* chalcopyrite zinc tin diarsenide: r2SCAN+rVV10 lattice thermal conductivity along a at 300 K by the Boltzmann equation in r2SCAN 17.66 W/(m K), lattice thermal conductivity along b at 300 K by the Boltzmann equation in r2SCAN 17.66 W/(m K), lattice thermal conductivity along c at 300 K by the Boltzmann equation in r2SCAN 18.68 W/(m K), free path beyond which half of the heat is carried at 300 K by the Boltzmann equation in r2SCAN 248.3 nm, mean lattice thermal conductivity with one isotope of each element at 300 K by the Boltzmann equation in r2SCAN 18.49 W/(m K), share of the heat-carrying phonons' scattering that is by four-phonon collisions at 300 K by the Boltzmann equation in r2SCAN 11.7 %; vs lab value: thermal conductivity 15 W/(m K) (chalcopyrite, 300 K)
* TiGe$_2$O$_6$ in C2/c: r²SCAN lattice thermal conductivity along a at 300 K by the Boltzmann equation in r2SCAN 2.65 W/(m K), lattice thermal conductivity along b at 300 K by the Boltzmann equation in r2SCAN 2.68 W/(m K), lattice thermal conductivity along c at 300 K by the Boltzmann equation in r2SCAN 4.85 W/(m K), free path beyond which half of the heat is carried at 300 K by the Boltzmann equation in r2SCAN 6.8 nm, mean lattice thermal conductivity with one isotope of each element at 300 K by the Boltzmann equation in r2SCAN 3.37 W/(m K), share of the heat-carrying phonons' scattering that is by four-phonon collisions at 300 K by the Boltzmann equation in r2SCAN 28.6 %
* brizziite (sodium metaantimonate): r2SCAN+rVV10 lattice thermal conductivity along a at 300 K by the Boltzmann equation in r2SCAN 12.76 W/(m K), lattice thermal conductivity along b at 300 K by the Boltzmann equation in r2SCAN 12.76 W/(m K), lattice thermal conductivity along c at 300 K by the Boltzmann equation in r2SCAN 3.34 W/(m K), free path beyond which half of the heat is carried at 300 K by the Boltzmann equation in r2SCAN 43.7 nm, mean lattice thermal conductivity with one isotope of each element at 300 K by the Boltzmann equation in r2SCAN 9.65 W/(m K), share of the heat-carrying phonons' scattering that is by four-phonon collisions at 300 K by the Boltzmann equation in r2SCAN 6.8 %
* SrGaTaO5 in C2/c: r²SCAN lattice thermal conductivity along a at 300 K by the Boltzmann equation in r2SCAN 4.45 W/(m K), lattice thermal conductivity along b at 300 K by the Boltzmann equation in r2SCAN 3.13 W/(m K), lattice thermal conductivity along c at 300 K by the Boltzmann equation in r2SCAN 4.18 W/(m K), free path beyond which half of the heat is carried at 300 K by the Boltzmann equation in r2SCAN 21.7 nm, mean lattice thermal conductivity with one isotope of each element at 300 K by the Boltzmann equation in r2SCAN 4.16 W/(m K), share of the heat-carrying phonons' scattering that is by four-phonon collisions at 300 K by the Boltzmann equation in r2SCAN 8.5 %
* Ca$_2$Ga$_2$SeS$_4$ in P-3m1: r2SCAN+rVV10 lattice thermal conductivity along a at 300 K by the Boltzmann equation in r2SCAN 10.64 W/(m K), lattice thermal conductivity along b at 300 K by the Boltzmann equation in r2SCAN 10.64 W/(m K), lattice thermal conductivity along c at 300 K by the Boltzmann equation in r2SCAN 1.65 W/(m K), free path beyond which half of the heat is carried at 300 K by the Boltzmann equation in r2SCAN 42.5 nm, mean lattice thermal conductivity with one isotope of each element at 300 K by the Boltzmann equation in r2SCAN 7.78 W/(m K), share of the heat-carrying phonons' scattering that is by four-phonon collisions at 300 K by the Boltzmann equation in r2SCAN 6.8 %
* BeGeP2 in I-42d: r²SCAN lattice thermal conductivity along a at 300 K by the Boltzmann equation in r2SCAN 66.47 W/(m K), lattice thermal conductivity along b at 300 K by the Boltzmann equation in r2SCAN 66.47 W/(m K), lattice thermal conductivity along c at 300 K by the Boltzmann equation in r2SCAN 69.89 W/(m K), free path beyond which half of the heat is carried at 300 K by the Boltzmann equation in r2SCAN 517.4 nm, mean lattice thermal conductivity with one isotope of each element at 300 K by the Boltzmann equation in r2SCAN 80.79 W/(m K), share of the heat-carrying phonons' scattering that is by four-phonon collisions in r2SCAN at 300 K 5.4 %
* Sc4Ga2O in I4/mmm: r²SCAN (remark: without scattering by electrons; metallic, and in good metals electrons carry most of the heat; the lattice part leaves out scattering by electrons, so may be too high) lattice thermal conductivity along a at 300 K by the Boltzmann equation in r2SCAN 8.36 W/(m K), lattice thermal conductivity along b at 300 K by the Boltzmann equation in r2SCAN 8.36 W/(m K), lattice thermal conductivity along c at 300 K by the Boltzmann equation in r2SCAN 2.85 W/(m K), mean lattice thermal conductivity with one isotope of each element at 300 K by the Boltzmann equation in r2SCAN 6.57 W/(m K), lattice thermal conductivity in its best direction at 300 K by the Boltzmann equation in r2SCAN 8.36 W/(m K)
* AgCu$_2$TaS$_4$ in P-42m: r²SCAN lattice thermal conductivity along a at 300 K by the Boltzmann equation in r2SCAN 3.74 W/(m K), lattice thermal conductivity along b at 300 K by the Boltzmann equation in r2SCAN 3.74 W/(m K), lattice thermal conductivity along c at 300 K by the Boltzmann equation in r2SCAN 2.69 W/(m K), free path beyond which half of the heat is carried at 300 K by the Boltzmann equation in r2SCAN 131.2 nm, mean lattice thermal conductivity with one isotope of each element at 300 K by the Boltzmann equation in r2SCAN 3.41 W/(m K), share of the heat-carrying phonons' scattering that is by four-phonon collisions at 300 K by the Boltzmann equation in r2SCAN 17.4 %
* Ag$_2$ZnSnTe$_3$Se in Cm: r2SCAN+rVV10 (remark: without scattering by electrons) lattice thermal conductivity along a at 300 K by the Boltzmann equation in r2SCAN 1.28 W/(m K), lattice thermal conductivity along b at 300 K by the Boltzmann equation in r2SCAN 1.19 W/(m K), lattice thermal conductivity along c at 300 K by the Boltzmann equation in r2SCAN 1.00 W/(m K), mean lattice thermal conductivity with one isotope of each element at 300 K by the Boltzmann equation in r2SCAN 1.12 W/(m K), lattice thermal conductivity in its best direction at 300 K by the Boltzmann equation in r2SCAN 1.28 W/(m K)
* Mg2GeO4 in Fd-3m: r²SCAN lattice thermal conductivity along a at 300 K by the Boltzmann equation in r2SCAN 34.29 W/(m K), lattice thermal conductivity along b at 300 K by the Boltzmann equation in r2SCAN 34.29 W/(m K), lattice thermal conductivity along c at 300 K by the Boltzmann equation in r2SCAN 34.29 W/(m K), free path beyond which half of the heat is carried at 300 K by the Boltzmann equation in r2SCAN 116.6 nm, mean lattice thermal conductivity with one isotope of each element at 300 K by the Boltzmann equation in r2SCAN 35.81 W/(m K), share of the heat-carrying phonons' scattering that is by four-phonon collisions at 300 K by the Boltzmann equation in r2SCAN 2.5 %
* GaSbO4 in P21/c: r²SCAN lattice thermal conductivity along a at 300 K by the Boltzmann equation in r2SCAN 18.68 W/(m K), lattice thermal conductivity along b at 300 K by the Boltzmann equation in r2SCAN 16.67 W/(m K), lattice thermal conductivity along c at 300 K by the Boltzmann equation in r2SCAN 21.26 W/(m K), free path beyond which half of the heat is carried at 300 K by the Boltzmann equation in r2SCAN 45.5 nm, mean lattice thermal conductivity with one isotope of each element at 300 K by the Boltzmann equation in r2SCAN 20.17 W/(m K), share of the heat-carrying phonons' scattering that is by four-phonon collisions at 300 K by the Boltzmann equation in r2SCAN 4.6 %
* ZnGaSbTe in R3m: r2SCAN+rVV10 lattice thermal conductivity along a at 300 K by the Boltzmann equation in r2SCAN 16.76 W/(m K), lattice thermal conductivity along b at 300 K by the Boltzmann equation in r2SCAN 16.76 W/(m K), lattice thermal conductivity along c at 300 K by the Boltzmann equation in r2SCAN 16.29 W/(m K), free path beyond which half of the heat is carried at 300 K by the Boltzmann equation in r2SCAN 114.5 nm, mean lattice thermal conductivity with one isotope of each element at 300 K by the Boltzmann equation in r2SCAN 17.18 W/(m K), share of the heat-carrying phonons' scattering that is by four-phonon collisions at 300 K by the Boltzmann equation in r2SCAN 15.8 %